Simulation summary

According to PET-MAD-S 1.6 (machine-learned potential), Cd₂Zr₃O₈ (cadmium zirconium oxide) (C2/m) has a volume per atom of 14.1 Å^3/atom. At the r²SCAN level, CdSnSeTe (R3m) (remark: doubtful: it includes the strain energy of another functional's geometry) shows an E_form of -0.35 eV per atom. According to GGA-PBEsol, LuHfTaO6 (P42nm) has a volume per atom of 12.6 Å^3/atom. At the r²SCAN level, CsCl-type NiMn (uniaxial [110] strain of -0.8%) shows a magnetic moment of 2.41 μB/atom. At the HSE level, ScCo₂B₂ (scandium cobalt boride) (Fddd) shows a N(E) within ~0.2 eV of EF of 0.330 states/eV per atom. At the GGA-PBEsol level, Ba2PtH4 (I4/mmm) shows a lowest q = 0 optical phonon frequency ν_opt (minus sign if imaginary) of 61.91 cm⁻¹, an ε∞ (isotropic average) of 7.372 and a directionally averaged long-wavelength refractive index of 2.715. At the HISS level, MgPd5 (Cmmm) (+1.2% biaxial strain in the (001) plane) shows a calculated Eg of 0.00 eV. According to GGA-PBEsol, Ba₄Pd₄Te₃Se (Imm2) has a N(E) within ~0.4 eV of EF of 0.175 states/eV per atom. According to r²SCAN, AgCu2InSe4 (I-42m) has a volume per atom of 23.7 Å^3/atom. At the r2SCAN+D3(BJ) level, CaAgSeCl (R-3m) shows an E_form of -1.66 eV per atom. According to PET-MAD-S 1.6 (machine-learned potential), ThSiSe (I4/mmm) (remark: without LO-TO splitting) has a highest optical phonon frequency at Γ of 285 cm⁻¹. At the GGA-PBEsol level, SrMgCu₂Si₂ (strontium magnesium copper silicide) (P3̄m1) shows an E_form of -0.32 eV per atom. At the GGA-PBEsol level, vanadium carbide (VC) (Cmcm) shows an E_form of -0.11 eV per atom. Experiment gives VC (B1, Fm-3m) a formation enthalpy of -105.1 kJ/mol (298 K). At the GGA-PBEsol level, HfZrB4 (P6/mmm) shows an E_form of -1.09 eV per atom. At the DFT-LDA level, double perovskite strontium aluminum tantalate (Fm3̄m) (uniaxial [001] strain of -1.2%) shows a strain energy per atom of 1.575 meV/atom and a uniaxial stress (tension positive) of -3.747 GPa. According to GGA-PBEsol, Ba₃Y₄O₉ (barium yttrium oxide) (R3̄) has an electron effective mass m* of 0.43 m_e. At the r²SCAN level, LuZrPd₂Sb₂ (lutetium zirconium palladium antimonide) (P3̄m1) (using the LaZrPd₂Sb₂ cell parameters) shows a calculated Eg of 0.00 eV. At the HSEsol level, the V-Nb-Mo compound VNbMo₄ (P3̄m1) shows a volume per atom of 15.0 Å^3/atom. At the GGA-PBEsol level, Mn2AlGe (I4mm) (+2% uniaxial strain along [110], other dimensions held) (remark: doubtful: the average over energy may be far from the value at the Fermi level itself, and can even change the other way) shows a N(E) within ~0.2 eV of EF of 0.652 states/eV per atom. According to HSE, SrLaPt2Zn2 (P-3m1) (remark: without LO-TO splitting) has a highest optical phonon frequency at Γ of 185 cm⁻¹. At the r2SCAN+D3(BJ) level, magnesium orthotitanate (Mg₂TiO₄) (Imma) shows an E_form of -3.18 eV per atom. When Mg2TiO4 (Fd-3m) is measured, the formation enthalpy is -2164 kJ/mol (298 K). At the r²SCAN level, Ti₄Pt₄Pb₃Si (titanium platinum lead silicide) (Amm2) shows a harmonic mean of the directional hole effective masses of 0.659 m_e. At the r²SCAN level, Zn₂HgAsI₃ (Pm) (+2.4% biaxial strain in (010), no Poisson relaxation) shows a lowest q = 0 optical phonon frequency ν_opt (minus sign if imaginary) of 24.33 cm⁻¹. At the MS2 level, the V-Cr-Mo compound V₆Cr₃Mo (Amm2) shows a N(E) within ~0.4 eV of EF of 1.181 states/eV per atom. At the HSE level, MgGePAs (I2₁2₁2₁) (using the MgSnPAs cell parameters) shows a calculated smallest direct gap of 1.309 eV. According to optB86b-vdW, ZrSSe (Pmn2₁) (using the TiSSe cell parameters) has a calculated Eg of 0.00 eV. As measured, ZrSSe (P-3m1) has a band gap of 1.46 eV (single crystal, n-type, approximate). At the r²SCAN level, LuTi2Ga4 (I4/mmm) (+3.6% uniaxial strain along [001], other dimensions held) shows a N(E) within ~0.2 eV of EF of 0.763 states/eV per atom, a strain energy per atom of 11.35 meV/atom and a uniaxial stress (tension positive) of 5.625 GPa. According to r2SCAN+rVV10, 2H-tungsten ditelluride (P6₃/mmc) (uniaxial [0001] strain of -1.6%) has a strain energy per atom of 0.963 meV/atom and a uniaxial stress (tension positive) of -0.784 GPa. According to QSGW, magnesium cyanamide (MgCN₂) (R3̄m) (under +1.5% shear between [112̄0] and [11̄00]) has a calculated smallest direct gap of 7.435 eV. At the r²SCAN level, YAu₃B₂ (yttrium gold boride) (P6/mmm) shows an E_form of 0.14 eV per atom. According to HSE06+D3(BJ), ZrMoS₄ (zirconium molybdenum sulfide) (Pmmn) has a volume per atom of 18.7 Å^3/atom. According to BLYP, the Ba-Pt-Cu compound BaPtCu (P6̄m2) has a volume per atom of 26.9 Å^3/atom.